formula; space group; method; modulus of rigidity [GPa]; elastic modulus [GPa]
Ag2CdSiTeSe3; #8; r²SCAN; 14; 39